| crystal | symmetry | system | functional | remark | result |
|---|---|---|---|---|---|
| HgMnTe2 | R-3m | parallel spin alignment | DFT-r2SCAN | - | density of states within about 0.4 eV of the Fermi level 0.431 states/eV per atom; spin polarisation near the Fermi level 41.49 %; largest spin moment on one atom 3.847 μB |
| GaPdCa | P21/c | under biaxial strain of +3% in the (100) plane | DFT-PBEsol | - | density of states within about 0.4 eV of the Fermi level 0.420 states/eV per atom; energy relative to the unstrained cell 8.595 meV/atom; mean in-plane stress, positive in tension 2.158 GPa |
| Fe4Mn8In3Ga | Pm-3m | - | DFT-PBEsol | - | density of states within about 0.4 eV of the Fermi level 0.974 states/eV per atom; spin polarisation near the Fermi level 14.95 %; largest spin moment on one atom 2.695 μB |
| MgTi2O4 | Fd-3m | +2.4% uniaxial strain along [111], other dimensions held | DFT-PBEsol | - | density of states within about 0.4 eV of the Fermi level 0.602 states/eV per atom; energy relative to the unstrained cell 4.897 meV/atom; uniaxial stress, positive in tension 6.461 GPa |
| AuCu5Co4Hf6 | Amm2 | under 8 GPa | OFR2 | - | density of states within about 0.4 eV of the Fermi level 0.698 states/eV per atom |
| Ge3Bi6SbAs2 | C2/m | - | DFT-r2SCAN | - | density of states within about 0.4 eV of the Fermi level 0.498 states/eV per atom |
| Mo2NbHfN4 | P-3m1 | - | v2-sregTM | - | density of states within about 0.4 eV of the Fermi level 0.517 states/eV per atom |
| Tl-2212 (Tl2Cu2CaBa2O8) | - | under 12 GPa | r2SCAN+rVV10 | - | density of states within about 0.4 eV of the Fermi level 0.145 states/eV per atom |
| tetragonal pentatungsten trisilicide | - | under biaxial strain of +0.8% in the (110) plane | DFT-HSE06 | - | density of states within about 0.4 eV of the Fermi level 0.450 states/eV per atom; energy relative to the unstrained cell 3.112 meV/atom; mean in-plane stress, positive in tension 4.242 GPa |
| In4B3P3As4 | R3m | under 4.5 GPa | TASK | - | density of states within about 0.4 eV of the Fermi level 0.039 states/eV per atom |
| W2Ir3Ru3 | P-3m1 | on the lattice of Nb2Ir3Ru3 | HSE12s+SOC | - | density of states within about 0.4 eV of the Fermi level 0.340 states/eV per atom |
| ULi2O3 | C2/m | - | rMS-RPBEl | doubtful | density of states within about 0.4 eV of the Fermi level 0.509 states/eV per atom; spin polarisation near the Fermi level 99.69 % |